Within MACE-MPA-0 (machine-learned potential), Cu<sub>8</sub>As (I4/mmm, tetragonal) (remark: without LO-TO splitting) is found to have a highest zone-center phonon of 199 cm⁻¹. Within PBEsol, ScBi<sub>3</sub>S<sub>6</sub> (P2<sub>1</sub>/m, monoclinic) (remark: without LO-TO splitting) is found to have a highest zone-center phonon of 314 cm⁻¹. TiCo<sub>6</sub>Al<sub>5</sub> (Cmmm, orthorhombic) was studied in MACE-MPA-0 (machine-learned potential) (remark: without LO-TO splitting), where its highest zone-center phonon equals 377 cm⁻¹. InGa<sub>4</sub>As<sub>2</sub>Sb<sub>3</sub> (R3m, rhombohedral) was studied in PBEsol (remark: without LO-TO splitting), where its highest zone-center phonon equals 250 cm⁻¹. Y<sub>2</sub>CoAl<sub>4</sub>Ge<sub>2</sub> (I4/mmm, tetragonal) was studied in SevenNet-0 (machine-learned potential) (remark: without LO-TO splitting), where its highest zone-center phonon equals 326 cm⁻¹. Hf2ZrNbN4 (I-4m2) was studied in PET-OMAD-S (machine-learned potential) (remark: without LO-TO splitting), where its highest zone-center phonon equals 552 cm⁻¹. LaPtGe2 (Cmcm) was studied in PBEsol (remark: without LO-TO splitting), where its highest zone-center phonon equals 241 cm⁻¹. Within PET-MAD-S 1.6 (machine-learned potential), Sr<sub>3</sub>In<sub>2</sub>Sn<sub>2</sub> (Immm, orthorhombic) (remark: without LO-TO splitting) is found to have a highest zone-center phonon of 195 cm⁻¹. RuPdGa<sub>2</sub> (P4/mmm, tetragonal) was studied in PBEsol (remark: without LO-TO splitting), where its highest zone-center phonon equals 235 cm⁻¹. MgLa<sub>3</sub>Al (Cmcm, orthorhombic) was studied in PBEsol (remark: without LO-TO splitting), where its highest zone-center phonon equals 221 cm⁻¹. CaTlTeI (R3m, rhombohedral) was studied in rVV10 (remark: without LO-TO splitting), where its highest zone-center phonon equals 184 cm⁻¹. Within PBEsol, CaRu4Ge6 (I-42m) (remark: without LO-TO splitting) is found to have a highest zone-center phonon of 320 cm⁻¹. SrMg<sub>2</sub>H<sub>6</sub> (P-31m, trigonal) was studied in PBEsol (remark: without LO-TO splitting), where its highest zone-center phonon equals 1321 cm⁻¹. Within MACE-MPA-0 (machine-learned potential), Pt<sub>4</sub>PdNi<sub>5</sub> (P4/mmm, tetragonal) (remark: without LO-TO splitting) is found to have a highest zone-center phonon of 229 cm⁻¹. Within PET-MAD-S 1.6 (machine-learned potential), Ti<sub>2</sub>RhS<sub>4</sub> (C2/m, monoclinic) (remark: without LO-TO splitting) is found to have a highest zone-center phonon of 357 cm⁻¹. Ca<sub>2</sub>CuFeO<sub>3</sub>Se (P4/nmm, tetragonal) was studied in MACE-MPA-0 (machine-learned potential) (remark: without LO-TO splitting), where its highest zone-center phonon equals 677 cm⁻¹. Within PBEsol, BaCo<sub>2</sub>B<sub>2</sub> (I4/mmm, tetragonal) (remark: without LO-TO splitting) is found to have a highest zone-center phonon of 623 cm⁻¹. MnFe<sub>2</sub>Ni (P-6m2, hexagonal) was studied in MEAM (force field) (remark: without LO-TO splitting), where its highest zone-center phonon equals 262 cm⁻¹. Within SevenNet-0 (machine-learned potential), Co<sub>4</sub>Ni (Immm, orthorhombic) (remark: without LO-TO splitting) is found to have a highest zone-center phonon of 247 cm⁻¹. Within PET-OMAD-S (machine-learned potential), HfTi<sub>2</sub>N<sub>2</sub> (Immm, orthorhombic) (remark: without LO-TO splitting) is found to have a highest zone-center phonon of 612 cm⁻¹. BaI<sub>4</sub> (P-1, triclinic) was studied in PBEsol (remark: without LO-TO splitting), where its highest zone-center phonon equals 154 cm⁻¹. Within PBEsol, BaAu2BiSb (P4/nmm) (remark: without LO-TO splitting) is found to have a highest zone-center phonon of 166 cm⁻¹. Ag<sub>8</sub>In (I4/mmm, tetragonal) was studied in SevenNet-0 (machine-learned potential) (remark: without LO-TO splitting), where its highest zone-center phonon equals 129 cm⁻¹. BaAg<sub>2</sub>Sb<sub>2</sub> (P4/nmm, tetragonal) was studied in SevenNet-0 (machine-learned potential) (remark: without LO-TO splitting), where its highest zone-center phonon equals 147 cm⁻¹.